Computed values

Formula & Space group & System & Theory & Remark & Result \\
\hline
ZrO$_{2}$ glass & - & reaction Zr-O + HBr → Zr-Br + H-O of one molecule with one Zr-O bond, product state for one 1.94 Å Zr–O bond chosen for a low-energy transition state, attacked Zr bonded to 6 O, leaving O bonded to 2 Zr with a bond angle of 150° & r²SCAN+rVV10 & a learned potential made the glass; other bonds change too; the molecule falls apart with no barrier; the attacked bond doesn't fully break & distance from the attacked Zr to the leaving O 2.05 Å; distance from the attacked Zr to the molecule's Br 3.12 Å; distance from the molecule's Br to the transferred H 3.76 Å; distance from the leaving O to the transferred H 1.00 Å \\
bare, unpassivated (110) InP & - & Cl atom (bonded to Mo; Cl-Mo 2.28 Å) of intact adsorbed MoO2Cl2, adsorbate coverage of 0.68 per nm² & r²SCAN ΔSCF on r²SCAN+rVV10 geometries & not checked against measurements & initial-state part of the Cl 2p3/2 shift (relative to Cl bonded to Mo in gaseous MoO2Cl2) -0.99 eV \\
Co (cobalt) & P6$_{3}$/mmc & one-dimensional strain normal to (0001), laterally clamped & DFT-PBEsol & - & distance between the Co-Co neighbours that the load stretches most (at 0% tensile strain) 2.439 Å; distance between the Co-Co neighbours that the load stretches most (at 1.2% tensile strain) 2.459 Å; distance between the Co-Co neighbours that the load stretches most (at 3% tensile strain) 2.488 Å; distance between the Co-Co neighbours that the load stretches most (at 6% tensile strain) 2.537 Å; distance between the Co-Co neighbours that the load stretches most (at 9% tensile strain) 2.587 Å \\
β-Si$_{3}$N$_{4}$(0001) surface with 6.0 NH$_{2}$ and 6.0 NH groups per nm² & - & C atom (in C4H12N2Si; bonded to 2 H and N) of the adsorbed product of the step N-SiH(NMe2)2* + H → N-SiH(NMe2)(NMeCH2)* + H2 (earlier: SiH(NMe2)3 binds at N-H and loses NMe2 as HNMe2), adsorbate coverage of 0.67 per nm² & r²SCAN ΔSCF on r²SCAN+rVV10 geometries & not checked against measurements; the product may have lower forms; about the mean of a spin-split line & initial-state part of the C 1s shift (relative to C bonded to 3 H and N in gaseous SiH(NMe2)3) -0.82 eV \\
Ru(MeCp)2 adsorbed on Ru(0001) precovered with 1.3 (MeCp) per nm² & - & 1.59 nm² cell & r²SCAN+rVV10//rev-vdW-DF2 & the same calculation in rev-vdW-DF2 missed its lab check on clean surfaces & adsorption energy (negative if bound) -1.30 eV; change in adsorption energy from the clean surface (positive if weaker) 0.34 eV \\
six-coordinated surface site of ScF$_{3}$(100) & - & reaction Sc* + 3 F* + 2 Si(CH3)3(OCH3)(g) → Sc vacancy + ScF(OCH3)2(g) + 2 SiF(CH3)3(g) at a top Sc atom (originally bonded to 6 F), simulation cell with a 1.62 nm² cross-section parallel to the surface & rev-vdW-DF2//r²SCAN+rVV10 & r2SCAN+rVV10 missed its lab check on which materials etch; includes a rearrangement of the surface; the vacancy's form may be peculiar to r2SCAN+rVV10 & overall reaction energy per atom removed 4.32 eV \\
α-alumina & R$\bar{3}$c & La–C complex ($\mathrm{La_{Al}}$–$\mathrm{C_{Al}}$), charge -2, spin 1/2, about C1 symmetry, nucleus: C with 2 O at 1.41 to 1.43 Å, 1 Al at 2.11 Å and 1 La at 2.78 Å, part of the defect and with the most spin & hybrid DFT (HSE06) & - & isotropic ¹³C hyperfine coupling a 245 MHz; axial ¹³C hyperfine coupling b (A∥ = a + 2b) 84.2 MHz; net spin on the atom (in its Voronoi cell) 0.724 electrons; net s spin on the atom (in its PAW sphere) 0.047 electrons; net p spin on the atom (in its PAW sphere) 0.423 electrons \\
unpassivated germanium (100) in the p(2×2) tilted-dimer structure & - & Cl atom (bonded to Zr, and to Ge of the surface) of intact adsorbed ZrCl4, adsorbate coverage of 0.78 per nm² & r²SCAN on r²SCAN+rVV10 geometries & - & Bader charge of Cl (ground state) -0.61 e; Bader charge of Cl (with the core hole, counting its charge) 0.01 e; adsorbate's gain of Bader electrons with the core hole (which overstates the charge transfer) 0.33 \\
amorphous In-Zn-O with In:Zn = 1:2 & - & O atom (bonded to 2 In and 2 Zn; 3.92 Å from the defect) at an O vacancy holding one H (charge +1; as H on metal; the missing O was bonded to 2 In and 2 Zn; nearest metals Zn at 1.9 Å, In at 2.0 Å, Zn at 2.3 Å, In at 2.4 Å and Zn at 3.3 Å) & HSE06 on r²SCAN geometries & such values missed their lab check; a learned potential made the glass & quadrupole coupling C_Q of ¹⁷O -1.48 MHz \\
OH-terminated monoclinic HfO$_{2}$(001) (7.6 bridging OH nm⁻²) & - & band of the bend of OH bonded to two Hf (the 2nd highest in wavenumber of 4 such; one mode per cell) at the reacting site after the step O-H* + HfCl4 → O-HfCl3* + HCl, cell covering 1.1 square nanometres & r²SCAN+rVV10 & such values missed their lab check in r2SCAN+rVV10; the product may have lower forms & harmonic wavenumber 1048 cm-1; harmonic wavenumber with D in place of H 766 cm-1 \\
a regular Hf-O bond near the interface of amorphous HfO2 on monolayer WSe2 & - & 2.4 Å into the amorphous HfO2 from interface 1, total charge 0, reaction: Hf-O + HF → Hf-F + H-O & r²SCAN+rVV10 + harmonic transition-state theory & one path at one site in one model; only H's modes are counted, with one too many at the saddle; no tunnelling; not checked against measurements & kinetic isotope effect on the forward rate, hydrogen over deuterium (at 125 °C) 1.5; kinetic isotope effect on the forward rate, hydrogen over deuterium (at 400 °C) 1.2; kinetic isotope effect on the reverse rate, hydrogen over deuterium (at 125 °C) 2.0; kinetic isotope effect on the reverse rate, hydrogen over deuterium (at 400 °C) 1.5 \\
RuAl(110) slab, initially bare, with O surface coverage of 12.0 atoms per square nanometre & - & simulation cell with a 1.00 nm² cross-section parallel to the surface & r²SCAN+rVV10 & a rebuilt layer, which a real surface needn't reach; from a provisional projection; r2SCAN+rVV10's magnetism here may be an artefact & mean O-Al ICOHP (added O bonded to 3 Al, with at least one of those over 0.6 Å above it) -5.38 eV; mean O-Al bond order ICOBI (added O bonded to 3 Al, with at least one of those over 0.6 Å above it) 0.51 \\